Relaxed structures from a DFT study of these cases:
- an O vacancy with added F near the interface of Al2O3 on Ge(001)
- an O vacancy near the interface of Al2O3 on Ge(001)

They can include metastable forms and reference structures, such as a clean host or a free molecule. Learned potentials proposed many of the starting structures, and made any amorphous part.

A periodic cell (Al52FGe96H4O89, net moment 1 μB), relaxed in r2SCAN:
242
Lattice="11.3521 0 0 0 11.3521 0 0.9681 0.4424 29.8057" pbc="T T T"
O 8.527 8.738 0.082
Ge 5.044 10.553 0.439
Ge 2.075 1.955 0.513
Ge 4.407 4.222 0.466
Ge 7.49 1.412 0.691
Ge 10.617 4.864 0.746
Ge 1.091 6.533 0.81
Ge 7.473 7.431 0.839
Ge 9.888 9.7 0.873
Ge 3.375 0.31 1.887
Ge 5.994 2.929 1.911
Ge 0.33 3.025 1.93
Ge 3.104 5.736 1.946
Ge 5.863 8.79 2.001
Ge 8.873 5.843 2.108
Ge 0.263 8.467 2.066
Ge 8.8 0.059 2.19
Ge 1.789 10.105 3.22
Ge 4.501 7.234 3.34
Ge 10.324 1.535 3.391
Ge 7.372 4.389 3.373
Ge 4.672 1.579 3.496
Ge 1.804 4.297 3.464
Ge 7.38 9.988 3.55
Ge 10.225 7.219 3.624
Ge 0.406 0.118 4.782
Ge 8.846 2.956 4.785
Ge 5.974 5.833 4.787
Ge 3.123 8.665 4.767
Ge 6.029 0.118 4.91
Ge 3.21 2.933 4.902
Ge 0.361 5.735 4.87
Ge 8.816 8.632 4.981
Ge 1.748 7.221 6.248
Ge 4.574 10.03 6.238
Ge 1.793 1.501 6.282
Ge 7.473 1.54 6.28
Ge 10.274 4.336 6.254
Ge 4.609 4.403 6.267
Ge 7.393 7.176 6.306
Ge 10.305 10.084 6.261
Ge 8.901 0.132 7.706
Ge 0.35 2.932 7.671
Ge 6.04 2.968 7.674
Ge 3.182 5.81 7.68
Ge 8.86 5.754 7.67
Ge 0.333 8.627 7.677
Ge 5.986 8.628 7.682
Ge 3.208 11.436 7.685
Ge 4.633 1.518 9.1
Ge 10.327 1.532 9.125
Ge 7.479 4.342 9.103
Ge 1.772 4.359 9.108
Ge 4.598 7.211 9.107
Ge 10.271 7.178 9.1
Ge 1.788 10.026 9.072
Ge 7.444 10.034 9.095
Ge 3.193 2.909 10.527
Ge 8.899 2.936 10.529
Ge 0.351 5.778 10.546
Ge 6.05 5.78 10.462
Ge 3.159 8.611 10.506
Ge 8.84 8.586 10.52
Ge 0.441 11.476 10.489
Ge 6.07 11.476 10.546
Ge 10.347 10.046 11.804
Ge 4.638 4.381 11.858
Ge 4.563 10.054 11.889
Ge 1.788 1.504 12.028
Ge 7.515 1.541 11.99
Ge 10.316 4.314 11.977
Ge 7.41 7.15 11.962
Ge 1.774 7.218 11.973
Ge 6.016 2.99 13.331
Ge 3.15 5.664 13.291
Ge 5.925 8.612 13.287
Ge 11.659 8.686 13.332
Ge 9.05 11.424 13.292
Ge 8.869 5.714 13.372
Ge 0.442 2.981 13.475
Ge 3.257 11.44 13.452
Ge 7.527 9.967 14.504
Ge 4.54 7.105 14.709
Ge 10.305 7.185 14.715
Ge 4.743 1.517 14.817
Ge 10.409 1.462 14.928
Ge 2.177 4.064 14.905
Ge 7.536 4.211 14.855
Ge 1.761 10.022 14.858
Ge 6.731 0.463 15.792
Ge 0.592 5.723 15.773
Ge 6.293 5.968 16.005
Ge 8.637 8.461 16.028
Ge 8.444 2.254 16.133
Ge 2.845 8.247 16.139
Ge 0.558 11.522 16.51
O 7.451 7.204 16.693
O 1.531 7.026 16.821
H 11.117 5.141 16.951
H 6.444 11.375 17.221
F 1.548 1.769 17.358
O 5.932 3.075 17.434
O 9.058 9.461 17.371
Ge 4.483 1.819 17.505
O 3.516 9.113 17.473
O 5.707 5.867 17.732
O 3.526 3.355 17.947
O 8.646 2.398 17.973
O 11.561 10.867 18.047
O 6.409 9.162 18.188
Al 5.069 4.346 18.499
Al 6.547 7.363 18.528
Al 1.797 3.168 18.59
Al 0.934 6.747 18.551
Al 4.719 9.172 18.682
O 1.643 5.097 18.834
Al 6.996 2.514 18.866
O 11.345 3.097 18.981
Al 8.291 9.375 18.969
O 5.673 1.321 19.126
O 1.21 8.291 19.219
O 10.679 6.225 19.311
O 8.069 7.589 19.398
Al 11.629 9.729 19.406
Al 9.808 2.253 19.513
O 5.001 7.689 19.587
O 6.511 3.997 19.717
O 9.981 9.173 19.854
O 4.388 10.442 19.883
Al 11.118 4.608 20.025
O 4.276 4.872 19.958
O 7.634 10.701 19.982
Al 5.956 11.31 20.166
O 8.005 1.93 20.257
O 2.379 3.05 20.301
Al 9.712 7.438 20.326
Al 2.594 4.944 20.398
O 10.175 0.738 20.544
O 9.668 3.769 20.645
O 1.29 10.713 20.674
O 2.852 6.611 21.112
Al 3.034 10.496 21.074
Al 5.568 4.455 21.192
Al 8.424 0.351 21.33
O 0.939 5.014 21.308
Al 4.431 7.483 21.258
Al 11.539 0.456 21.636
Al 8.3 3.152 21.551
O 11.078 7.434 21.723
O 5.578 6.159 21.753
O 8.711 6.947 21.81
Al 2.651 2.389 21.903
Al 1.295 6.668 21.933
O 6.231 11.658 21.892
O 3.399 0.667 22
O 3.48 9.018 21.981
O 4.544 3.27 22.085
O 6.24 8.552 22.107
O 0.898 1.891 22.342
O 7.182 4.236 22.332
Al 7.016 7.002 22.292
O 8.708 1.719 22.529
O 8.433 10.384 22.672
Al 4.895 0.665 23.01
Al 9.96 7.112 23.06
O 11.218 10.891 23.139
Al 6.743 9.851 23.157
O 2.522 3.266 23.503
O 1.635 6.756 23.593
Al 3.837 9.11 23.736
Al 4.246 3.467 23.831
O 5.104 10.427 23.797
O 7.357 6.455 23.959
Al 9.711 10.267 23.967
Al 0.835 2.701 24.056
Al 7.063 4.601 24.108
Al 8.806 1.854 24.248
O 10.325 5.798 24.233
O 9.917 8.47 24.179
O 4.788 1.836 24.316
O 10.239 2.902 24.414
O 4.414 7.639 24.372
O 5.257 4.793 24.521
Al 1.009 10.921 24.542
O 7.326 2.78 24.579
O 2.565 10.041 24.62
Al 12.074 5.939 24.726
O 7.1 9.129 24.86
O 1.272 1.239 25.049
O 8.98 11.596 24.98
O 0.818 4.25 25.177
Al 9.891 4.406 25.394
Al 4.866 6.373 25.429
Al 7.619 7.471 25.387
O 11.18 10.07 25.566
O 8.113 4.726 25.68
Al 10.68 8.266 25.941
Al 5.138 1.473 26.054
O 11.973 6.982 26.151
O 6.546 11.738 26.189
Al 7.263 3.255 26.345
Al 6.399 9.982 26.31
O 9.016 7.643 26.427
Al 3.207 10.147 26.359
O 3.69 0.579 26.452
O 6.308 6.895 26.47
O 2.738 3.102 26.63
O 3.737 5.887 26.7
Al 8.365 11.698 26.735
Al 2.094 1.447 26.75
O 5.608 2.993 26.816
O 8.463 2.162 26.946
O 4.844 9.601 26.949
Al 0.882 3.847 26.956
O 10.416 4.056 27.047
O 2.722 8.509 26.953
O 1.664 10.976 27.215
Al 2.113 6.834 27.266
O 7.9 9.974 27.339
Al 11.24 10.582 27.431
O 11.915 2.176 27.487
Al 3.452 4.345 27.593
O 9.964 11.757 27.555
O 10.689 8.92 27.651
Al 10.116 2.283 27.768
O 1.758 5.086 27.859
Al 8.965 8.674 27.966
Al 6.382 6.824 28.28
Al 3.857 8.613 28.424
O 6.243 5.18 28.855
O 7.985 7.459 28.909
H 5.565 10.487 28.901
O 2.595 1.366 28.979
O 2.535 7.324 28.965
Al 2.115 11.047 28.986
O 5.227 7.788 29.058
H 10.996 5.026 29.184
O 3.955 3.77 29.348
O 11.751 10.8 29.295
O 9.621 2.59 29.443
O 3.279 9.925 29.438
O 7.339 0.726 29.669

A periodic cell (Al52FGe96H4O89, net moment 1 μB), relaxed in r2SCAN:
242
Lattice="11.3521 0 0 0 11.3521 0 0.9681 0.4424 29.8057" pbc="T T T"
O 8.513 8.736 0.075
Ge 5.01 10.566 0.406
Ge 2.053 1.954 0.514
Ge 4.39 4.225 0.478
Ge 7.467 1.413 0.676
Ge 10.579 4.866 0.718
Ge 1.062 6.526 0.807
Ge 7.45 7.434 0.827
Ge 9.87 9.697 0.871
Ge 3.342 0.306 1.879
Ge 5.962 2.92 1.907
Ge 0.279 3.021 1.905
Ge 3.062 5.724 1.951
Ge 5.813 8.787 1.963
Ge 8.834 5.837 2.091
Ge 0.225 8.453 2.067
Ge 8.755 0.049 2.178
Ge 1.739 10.102 3.204
Ge 4.45 7.241 3.322
Ge 10.264 1.537 3.374
Ge 7.323 4.393 3.357
Ge 4.62 1.581 3.491
Ge 1.742 4.288 3.456
Ge 7.316 9.986 3.53
Ge 10.171 7.212 3.615
Ge 0.339 0.108 4.756
Ge 8.779 2.954 4.769
Ge 5.913 5.833 4.765
Ge 3.062 8.663 4.751
Ge 5.961 0.111 4.901
Ge 3.14 2.924 4.896
Ge 0.295 5.724 4.863
Ge 8.748 8.627 4.961
Ge 10.194 4.333 6.241
Ge 4.54 4.406 6.246
Ge 1.679 7.221 6.231
Ge 4.494 10.029 6.229
Ge 10.229 10.082 6.243
Ge 1.705 1.485 6.26
Ge 7.394 1.544 6.266
Ge 7.321 7.175 6.287
Ge 0.254 2.908 7.642
Ge 8.811 0.129 7.683
Ge 5.949 2.966 7.663
Ge 3.106 5.805 7.657
Ge 8.778 5.753 7.655
Ge 0.249 8.617 7.66
Ge 5.909 8.624 7.658
Ge 3.108 11.427 7.672
Ge 1.679 4.336 9.049
Ge 4.52 1.515 9.078
Ge 10.213 1.534 9.112
Ge 7.385 4.352 9.089
Ge 4.513 7.217 9.084
Ge 10.179 7.178 9.09
Ge 1.675 10.028 9.07
Ge 7.347 10.041 9.071
Ge 3.061 2.897 10.497
Ge 8.776 2.933 10.522
Ge 11.618 5.732 10.487
Ge 5.959 5.795 10.452
Ge 3.074 8.617 10.479
Ge 8.748 8.608 10.496
Ge 5.954 11.478 10.511
Ge 11.644 11.46 10.489
Ge 4.535 4.353 11.804
Ge 10.191 10.065 11.849
Ge 1.674 7.183 11.883
Ge 7.32 7.186 11.94
Ge 4.465 10.057 11.882
Ge 1.652 1.49 12.007
Ge 7.38 1.525 11.967
Ge 10.231 4.297 11.952
Ge 3.157 5.756 13.22
Ge 11.59 8.639 13.233
Ge 5.912 3.009 13.294
Ge 8.799 5.745 13.302
Ge 5.838 8.64 13.296
Ge 8.883 11.473 13.347
Ge 3.074 11.399 13.421
Ge 11.514 2.797 13.492
Ge 1.758 4.332 14.62
Ge 7.308 10.085 14.588
Ge 4.625 1.47 14.738
Ge 10.159 7.279 14.653
Ge 7.45 4.283 14.766
Ge 4.474 7.149 14.752
Ge 1.565 9.958 14.814
Ge 10.053 1.47 15.127
Ge 11.731 5.891 15.844
Ge 6.439 0.494 15.994
Ge 6.301 6.05 15.987
Ge 8.559 8.599 15.994
Ge 3.282 3.033 16.063
Ge 2.783 8.311 16.136
Ge 7.965 2.452 16.382
Ge 11.734 11.416 16.382
O 7.488 7.257 16.651
O 1.449 7.079 16.84
H 11.038 5.178 17.019
F 1.813 2.27 17.209
O 6.443 3.172 17.396
O 3.571 9.109 17.445
O 9.105 9.506 17.358
H 5.907 11.486 17.366
O 3.709 3.698 17.637
O 5.829 5.883 17.731
O 11.669 10.855 18.017
O 8.755 2.335 18.071
O 6.477 9.17 18.181
Al 5.327 4.279 18.431
Al 6.613 7.378 18.548
Al 1.868 3.341 18.645
Al 1.007 6.781 18.611
Al 4.777 9.186 18.669
O 1.794 5.178 18.832
Al 7.088 2.427 18.988
O 11.445 3.154 19.042
Al 8.369 9.387 18.973
O 5.804 1.303 19.225
O 1.317 8.313 19.276
O 10.766 6.22 19.352
O 8.153 7.598 19.39
Al 11.721 9.759 19.405
Al 9.9 2.255 19.553
O 5.074 7.706 19.586
O 6.657 3.969 19.759
O 10.075 9.173 19.835
O 4.424 4.82 19.861
O 4.461 10.418 19.901
O 7.724 10.666 20.039
Al 11.176 4.624 20.127
Al 6.037 11.303 20.207
O 2.542 3.087 20.253
Al 9.791 7.456 20.337
O 8.133 1.895 20.358
Al 2.778 5.001 20.391
O 10.291 0.722 20.552
O 9.768 3.756 20.739
O 1.374 10.727 20.681
Al 3.114 10.506 21.079
Al 5.665 4.444 21.167
O 3.013 6.617 21.161
Al 8.566 0.318 21.347
O 1.092 5.031 21.302
Al 4.584 7.544 21.295
Al 8.401 3.114 21.633
Al 11.641 0.463 21.657
O 5.69 6.145 21.716
O 11.176 7.415 21.73
O 8.792 6.982 21.821
Al 2.752 2.423 21.885
Al 1.423 6.685 21.946
O 3.466 0.682 22.011
O 3.535 9.037 22.01
O 6.271 11.525 21.988
O 4.591 3.317 22.083
O 6.253 8.527 22.116
O 0.987 1.923 22.322
Al 7.098 6.996 22.3
O 7.267 4.214 22.364
O 8.818 1.664 22.591
O 8.515 10.341 22.676
Al 4.921 0.618 23.064
Al 10.051 7.116 23.066
Al 6.771 9.887 23.117
O 11.282 10.906 23.157
O 2.591 3.273 23.511
O 1.703 6.764 23.617
Al 4.313 3.473 23.832
Al 3.86 9.091 23.768
O 5.124 10.397 23.879
O 7.417 6.45 23.965
Al 9.769 10.26 23.981
Al 0.912 2.706 24.061
Al 7.122 4.597 24.121
O 10.387 5.789 24.234
O 10.005 8.465 24.189
O 4.837 1.837 24.325
Al 8.87 1.838 24.303
O 10.299 2.901 24.439
O 4.448 7.614 24.376
O 5.317 4.789 24.539
O 7.379 2.768 24.59
O 2.592 10.029 24.647
Al 1.053 10.924 24.568
Al 12.132 5.935 24.735
O 7.146 9.127 24.84
O 9.026 11.569 25.01
O 1.326 1.244 25.062
O 0.881 4.249 25.189
Al 9.939 4.408 25.403
Al 4.903 6.36 25.439
Al 7.653 7.478 25.384
O 11.218 10.077 25.587
O 8.161 4.72 25.693
Al 10.723 8.262 25.951
Al 5.175 1.472 26.068
O 12.013 6.978 26.161
O 6.58 11.735 26.197
Al 7.305 3.247 26.348
Al 6.423 9.976 26.279
O 9.054 7.639 26.421
Al 3.245 10.145 26.374
O 3.726 0.577 26.468
O 6.342 6.894 26.472
O 2.768 3.096 26.66
O 3.77 5.883 26.714
Al 2.13 1.44 26.78
O 5.652 2.987 26.83
Al 8.393 11.678 26.752
O 8.51 2.15 26.933
Al 0.918 3.839 26.966
O 2.758 8.505 26.968
O 4.88 9.595 26.959
O 10.457 4.057 27.058
O 1.693 10.967 27.232
Al 2.143 6.831 27.276
O 7.917 9.957 27.334
Al 11.264 10.577 27.444
O 11.939 2.168 27.5
Al 3.476 4.347 27.61
O 9.984 11.745 27.592
O 10.716 8.912 27.664
Al 10.143 2.278 27.779
O 1.785 5.085 27.874
Al 8.985 8.663 27.96
Al 6.392 6.819 28.279
Al 3.88 8.608 28.44
O 6.227 5.181 28.867
O 7.999 7.443 28.897
H 5.54 10.525 28.857
O 2.613 1.352 28.975
O 2.546 7.324 28.977
Al 2.133 11.032 29.002
O 5.249 7.786 29.076
H 10.963 5.039 29.151
O 11.769 10.793 29.314
O 9.609 2.599 29.445
O 3.953 3.762 29.362
O 3.299 9.915 29.461
O 7.313 0.738 29.646

A periodic cell (Al52FGe96H4O89, net moment 1 μB), relaxed in r2SCAN:
242
Lattice="11.3521 0 0 0 11.3521 0 0.9681 0.4424 29.8057" pbc="T T T"
O 8.527 8.717 0.083
Ge 5.036 10.544 0.449
Ge 2.068 1.957 0.509
Ge 4.395 4.212 0.471
Ge 7.48 1.4 0.696
Ge 10.604 4.848 0.747
Ge 1.078 6.519 0.81
Ge 7.463 7.417 0.845
Ge 9.886 9.69 0.873
Ge 3.36 0.299 1.889
Ge 5.977 2.909 1.917
Ge 0.316 3.008 1.931
Ge 3.088 5.718 1.951
Ge 5.851 8.774 2.008
Ge 8.859 5.823 2.112
Ge 0.251 8.447 2.07
Ge 8.785 0.039 2.192
Ge 1.777 10.08 3.222
Ge 4.489 7.212 3.343
Ge 10.311 1.51 3.39
Ge 7.359 4.365 3.377
Ge 4.655 1.558 3.507
Ge 1.788 4.275 3.47
Ge 10.212 7.197 3.629
Ge 7.37 9.966 3.557
Ge 0.388 0.086 4.779
Ge 8.831 2.925 4.787
Ge 5.956 5.805 4.79
Ge 3.107 8.636 4.771
Ge 6.012 0.088 4.919
Ge 3.187 2.908 4.914
Ge 0.343 5.707 4.879
Ge 8.8 8.604 4.99
Ge 4.559 9.992 6.244
Ge 1.765 1.46 6.284
Ge 7.46 1.51 6.288
Ge 10.255 4.3 6.26
Ge 4.593 4.376 6.275
Ge 7.375 7.143 6.311
Ge 1.736 7.188 6.257
Ge 10.291 10.055 6.268
Ge 0.321 2.882 7.679
Ge 6.02 2.933 7.679
Ge 8.837 5.714 7.672
Ge 3.165 5.773 7.696
Ge 0.317 8.592 7.682
Ge 5.963 8.584 7.693
Ge 3.188 11.397 7.682
Ge 8.881 11.447 7.718
Ge 4.607 1.477 9.095
Ge 1.759 4.295 9.103
Ge 7.455 4.304 9.113
Ge 10.255 7.133 9.092
Ge 4.584 7.167 9.137
Ge 1.779 9.985 9.078
Ge 7.418 9.994 9.1
Ge 10.297 1.491 9.155
Ge 3.179 2.853 10.538
Ge 6.029 5.719 10.499
Ge 11.686 5.711 10.517
Ge 8.819 8.538 10.505
Ge 3.14 8.571 10.531
Ge 0.437 11.43 10.501
Ge 6.033 11.438 10.545
Ge 8.851 2.898 10.559
Ge 10.327 9.991 11.781
Ge 4.604 4.313 11.904
Ge 1.754 7.124 11.946
Ge 4.546 10.029 11.923
Ge 7.451 1.489 12.017
Ge 10.303 4.271 11.973
Ge 7.397 7.112 11.967
Ge 1.776 1.47 12.055
Ge 3.127 5.613 13.324
Ge 5.917 8.571 13.297
Ge 11.633 8.572 13.262
Ge 9.052 11.404 13.25
Ge 5.978 2.951 13.434
Ge 8.86 5.67 13.367
Ge 11.748 2.927 13.482
Ge 3.164 11.335 13.519
Ge 7.59 9.897 14.452
Ge 4.543 7.062 14.724
Ge 10.32 7.113 14.715
Ge 1.633 9.881 14.837
Ge 4.851 1.264 14.881
Ge 10.481 1.313 14.914
Ge 2.138 3.991 14.914
Ge 7.56 4.179 14.889
Ge 6.885 0.34 15.844
Ge 0.589 5.661 15.809
Ge 6.337 5.981 16.022
Ge 8.697 8.441 16.017
Ge 8.549 2.208 16.093
Ge 2.828 8.205 16.119
Ge 0.736 11.49 16.523
O 7.489 7.222 16.693
O 1.527 6.984 16.835
H 11.106 5.103 16.99
H 6.571 11.227 17.247
Ge 4.632 2.124 17.309
O 6.043 3.315 17.367
O 3.477 9.106 17.447
O 9.041 9.48 17.35
O 5.712 5.98 17.752
O 8.701 2.441 17.937
F 2.043 1.576 18.042
O 3.638 3.48 17.968
O 11.513 10.796 17.995
O 6.356 9.202 18.146
Al 6.548 7.447 18.53
Al 5.115 4.494 18.554
Al 0.953 6.765 18.569
Al 1.895 3.169 18.713
Al 4.673 9.195 18.663
O 5.656 1.389 18.818
Al 7.053 2.62 18.789
O 1.672 5.128 18.892
O 11.406 3.117 18.993
Al 8.329 9.426 18.963
O 10.687 6.256 19.314
O 1.228 8.302 19.255
O 8.063 7.655 19.406
Al 11.643 9.75 19.396
Al 9.849 2.275 19.494
O 5.001 7.755 19.62
O 6.504 4.033 19.73
O 4.36 10.536 19.805
O 9.987 9.209 19.856
O 7.6 10.768 19.904
Al 11.153 4.641 20.023
O 4.29 4.952 20.006
Al 5.923 11.426 19.994
O 7.985 1.993 20.201
Al 9.721 7.474 20.326
O 2.44 3.16 20.401
O 10.146 0.781 20.541
Al 2.608 5.022 20.468
O 9.685 3.797 20.616
O 1.282 10.751 20.671
Al 3.036 10.563 21.043
Al 5.569 4.481 21.23
O 2.869 6.673 21.181
Al 8.287 0.42 21.316
O 0.927 5.09 21.338
Al 4.459 7.536 21.292
Al 8.303 3.2 21.513
Al 11.514 0.49 21.621
O 6.218 0.565 21.674
O 11.071 7.507 21.736
O 5.576 6.179 21.785
O 8.724 6.945 21.8
O 3.409 0.714 21.985
Al 2.652 2.411 21.953
Al 1.288 6.746 21.953
O 3.51 9.096 21.958
O 4.577 3.286 22.128
O 6.257 8.536 22.129
O 7.203 4.283 22.33
Al 7.037 6.982 22.291
O 0.896 1.913 22.352
O 8.673 1.767 22.504
O 8.354 10.437 22.678
Al 4.967 0.765 22.91
Al 9.956 7.143 23.064
O 11.2 10.921 23.13
Al 6.768 9.761 23.243
O 2.528 3.287 23.539
O 1.609 6.824 23.619
Al 3.87 9.198 23.708
O 5.179 10.506 23.684
Al 4.256 3.486 23.867
Al 9.692 10.305 23.942
O 7.377 6.472 23.967
Al 0.826 2.722 24.068
Al 7.066 4.623 24.115
Al 8.798 1.883 24.226
O 10.315 5.831 24.24
O 9.874 8.509 24.176
O 4.81 1.845 24.304
O 10.232 2.925 24.405
O 4.429 7.721 24.37
O 5.258 4.835 24.527
Al 1.009 10.946 24.529
O 7.325 2.808 24.579
O 2.591 10.094 24.608
Al 12.062 5.968 24.732
O 7.088 9.111 24.918
O 8.978 11.625 24.967
O 1.26 1.26 25.058
O 12.151 4.277 25.181
Al 9.893 4.427 25.397
Al 4.85 6.425 25.42
Al 7.63 7.449 25.42
O 11.198 10.082 25.559
O 8.113 4.749 25.691
Al 10.675 8.295 25.942
Al 5.146 1.474 26.039
O 11.957 7.001 26.162
O 6.551 11.736 26.195
O 3.691 0.598 26.45
Al 7.261 3.274 26.35
O 9.027 7.647 26.445
Al 6.408 9.986 26.366
Al 3.202 10.167 26.362
O 6.297 6.899 26.48
O 2.73 3.126 26.625
O 3.717 5.914 26.682
Al 8.369 11.717 26.73
Al 2.097 1.466 26.762
O 5.603 2.999 26.801
O 8.456 2.178 26.954
Al 0.876 3.865 26.96
O 2.71 8.53 26.956
O 4.835 9.616 26.958
O 10.409 4.067 27.05
O 1.666 10.994 27.219
Al 2.098 6.855 27.267
O 7.915 9.989 27.361
Al 11.244 10.601 27.425
O 9.971 0.426 27.539
O 11.915 2.197 27.499
Al 3.443 4.37 27.588
O 10.69 8.945 27.65
Al 10.112 2.298 27.774
O 1.752 5.106 27.86
Al 8.973 8.68 27.988
Al 6.368 6.825 28.29
Al 3.839 8.623 28.433
O 6.23 5.181 28.861
O 7.973 7.46 28.911
H 5.559 10.476 28.912
O 2.597 1.373 28.968
O 2.517 7.338 28.968
Al 2.108 11.056 28.992
O 5.21 7.793 29.057
H 10.984 5.009 29.185
O 3.944 3.777 29.342
O 11.743 10.811 29.3
O 9.611 2.585 29.451
O 3.268 9.935 29.45
O 7.331 0.714 29.671
